{"compound": "amorphous In-Ga-Zn oxide (In:Ga:Zn = 2:3:1)", "system": "Ga atom (neighbours O at 1.80, 1.85, 1.88 and 1.90 Å; nearest metal Ga at 3.18 Å), defect-free, quenched sample 5", "method": "DFT (r2SCAN)", "remark": "not checked against measurements; a learned potential made the glass", "initial-state Ga 1s core-level binding energy shift relative to the Ga average in the defect-free film [eV]": -0.20}
{"compound": "gaseous CI", "system": "name: iodomethylidyne radical", "method": "binary-encounter-Bethe (BEB) theory on Hartree-Fock orbitals with an ωB97M-V threshold", "remark": "this method missed its lab check", "total electron ionization (EI) cross-section maximum [Å²]": 6.96}
{"compound": "amorphous In-Zn oxide (In:Zn = 1:3)", "system": "O atom (bonded to 3 In and 1 Zn; 3.77 Å from the defect) at an O vacancy with one H 3.4 Å away (charge -1; as H on metal; the missing O was bonded to 3 In and 1 Zn; the metals nearest to the vacant site are In at 1.7 Å, Zn at 2.0 Å, Zn at 2.2 Å, Zn at 2.7 Å and Zn at 3.0 Å)", "method": "DFT (r2SCAN)", "remark": "not checked against measurements; a learned potential made the glass; it may ionize in a larger cell; metals trap two of the electrons, and in HSE06 such forms are almost never as stable as charge +1; without the cell's charged background, about 0.2 eV higher per unit of positive charge; with the core hole its sign may differ", "initial-state O 1s core-level binding energy shift relative to the O average in the defect-free film [eV]": 0.12, "O 1s binding energy shift without final-state effects, relative to the same atom in the absence of the defect [eV]": 0.15}
{"compound": "clean Al(111) + 3.6 F/nm²", "system": "recoil ejection of AlF from the surface, Al at z_top − 1.57 Å (z_top = highest atom), AlF kicked as one unit along the outward normal, bonded to the surface via 3 Al-Al and 2 Al-F, A = 0.83 nm², T = 0 K", "method": "DFT (r2SCAN)", "average Al-Al bond length to the surface before the kick [Å]": 2.85, "mean Al–F anchoring bond length, pre-kick [Å]": 1.79, "Al-F bond length within the group before the kick [Å]": 1.65, "Σq_Bader of the group before the kick [e]": 0.63, "initial Bader charge of the Al recoil atom [e]": 1.48, "average QTAIM charge of the Al atoms directly bonded to it before the impulse [e]": 0.43}
{"compound": "cubic diamond (C)", "system": "substitutional Zr, spin-polarized, total moment 1 μB at charge state +1 and 0 μB at charge state 0", "method": "DD-r2SCAN", "mass-weighted displacement ΔQ between charge states +1 and 0 [amu^½ Å]": 0.83, "maximum displacement of any atom between the q = +1 and q = 0 geometries [Å]": 0.12}
{"compound": "amorphous Ga-Zn oxide (Ga:Zn = 1:1)", "system": "O atom (bonded to 2 Ga and 1 Zn; 3.24 Å from the defect) at interstitial H (charge -1; as H on metal; nearest metals Zn at 1.7 Å, Zn at 1.7 Å, Ga at 2.6 Å, Ga at 3.0 Å and Zn at 3.4 Å)", "method": "DFT (r2SCAN)", "remark": "such values missed their lab check; a learned potential made the glass; the structure isn't a minimum in HSE06; usually not the lowest form at this charge", "C_Q(¹⁷O) [MHz]": 4.34, "electric field gradient asymmetry parameter": 0.29}
{"compound": "cubic BAs", "system": "interstitial Mo atom, with 1 × 10²⁰ cm⁻³ of charge-neutral defects", "method": "r2SCAN + T-matrix and Boltzmann transport", "remark": "this method missed its lab check", "avg. phonon-defect scattering rate (ΔIFC only, f = 1.5 THz) [ns⁻¹]": 2.0, "avg. phonon-defect scattering rate (ΔIFC only, f = 2 THz) [ns⁻¹]": 9.5, "avg. phonon-defect scattering rate (ΔIFC only, f = 3 THz) [ns⁻¹]": 270, "avg. phonon-defect scattering rate (ΔIFC only, f = 4 THz) [ns⁻¹]": 120, "avg. phonon-defect scattering rate (ΔIFC only, f = 6 THz) [ns⁻¹]": 130, "avg. phonon-defect scattering rate (ΔIFC only, f = 8 THz) [ns⁻¹]": 140}
{"compound": "reaction of HF with Si(OH)F2–OSiH3 (model compound for SiO2) that cleaves the Si–O linkage in aqueous solution", "system": "1 extra explicit H2O, 1 M etchant, associative mechanism", "method": "ωB97M-V/C-PCM//B3LYP-D4", "remark": "this method missed its lab check", "ΔG‡ at 25 °C (maximum rise in G from the reactants or any prior minimum) [kJ mol⁻¹]": 61.3, "log10 of the pseudo-first-order Eyring rate constant per bond in s⁻¹ at 25 °C and 1 mol/L etchant": 2.1}